Formula & Space group & Case & Method & Remark & Result \\
\hline
hydroxylated m-HfO₂(1̄11) with terminal and bridging OH coverages of 2.3 and 2.3 nm⁻² & - & surface Hf atom (bonded to 6 O, and to Br of the adsorbate; 1.9 Å below the adsorbate-free surface's top heavy atom) beside intact adsorbed Br2, surface coverage 0.76 nm⁻² & r2SCAN+rVV10 & - & shortest bond length Hf-O 2.01 Å; longest bond length Hf-O 2.25 Å; bond length Hf-Br (to the adsorbate) 3.20 Å \\
bare Mo(110) & - & surface Mo atom (bonded to 10 Mo, and to Hf of the adsorbate; 0.1 Å below the adsorbate-free surface's top heavy atom) beside intact adsorbed Hf(OEt)4, coverage 0.65 per nm² & r2SCAN+rVV10 & - & shortest bond length Mo-Mo 2.60 Å; longest bond length Mo-Mo 3.27 Å; bond length Mo-Hf (to the adsorbate) 2.79 Å \\
TaCl₅ on the unhydroxylated, clean rutile TiO₂(110) slab & - & non-dissociative adsorption, θ = 0.87 nm⁻² & RPBE-D3//r2SCAN+rVV10 & not checked against measurements; depends on the slab's thickness; at best metastable, as a reacted form is lower in r2SCAN+rVV10 & adsorption energy (negative if bound) -0.72 eV \\
free-standing ZrO₂ slab (parent phase: polar orthorhombic Pca21, orientation: (101), cation layers: 8) & - & polar c axis, 1 NH substituting for O per face in a 37 Å² surface cell & r2SCAN+rVV10 & not checked against measurements; includes the effect of the field from its faces' net charge; it may have no barrier to the lower form; only metastable & energy above the lowest structure found for this film 42 meV per cation \\
shorted Hf₀.₅Zr₀.₅O₂-based FeCAP (Pca21 phase, (111) orientation) with Pt(111) electrodes & - & 6 cation planes thick, ordered alloy, fcc Pt strained to fit the film, abrupt single-domain model, polarization counted from cubic fluorite, with 1 O added for each outermost cation at its top interface, polarized toward the top interface, at the interface that the polarization points away from & r2SCAN+rVV10 & not checked against measurements; an electrode reconstructed & distance from the film's outermost cations to the electrode's first plane 3.01 Å; buckling of the electrode's first plane 0.20 Å; Bader charge of the nearer half of the electrode 0.46 e/nm²; mean Bader charge of the film's outermost O -1.19 e; greatest height of the film's O beyond its outermost cations 1.10 Å \\
α-Al₂O₃ & R3̄c, no. 167 & Nᵢ, total magnetic moment 1 μB for q = 0 and 0 μB for q = -1, metastable configuration at q = -1 & DFT (r2SCAN) & such values missed their lab check & relaxation energy (charge 0, from the geometry of charge -1) 1.52 eV; Huang Rhys factor (charge 0, from the geometry of charge -1) 22; effective phonon energy (charge 0, along the 0/-1 configuration coordinate) 61 meV; relaxation energy (charge -1, from the geometry of charge 0) 1.56 eV; Huang Rhys factor (charge -1, from the geometry of charge 0) 23; effective phonon energy (charge -1, along the 0/-1 configuration coordinate) 61 meV \\
gaseous GeF(OH)2 & - & name: fluorodihydroxogermanium & G0W0@ωB97X-D3(BJ)//ωB97X-D3(BJ) & not checked against measurements & binding energy of occupied level 1 (counted from the highest, with levels of like energy grouped) 9.8 eV; binding energy of occupied level 2 (counted from the highest, with levels of like energy grouped) 12.3 eV; binding energy of occupied level 3 (counted from the highest, with levels of like energy grouped) 12.6 eV; binding energy of occupied level 4 (counted from the highest, with levels of like energy grouped) 13.1 eV; binding energy of occupied level 5 (counted from the highest, with levels of like energy grouped) 13.3 eV; binding energy of occupied level 6 (counted from the highest, with levels of like energy grouped) 13.8 eV \\
ScAl & Pm-3m & Zr on Sc's site & DFT (r2SCAN) & not checked against measurements & solution energy (against bulk Zr and bulk Sc) 0.25 eV \\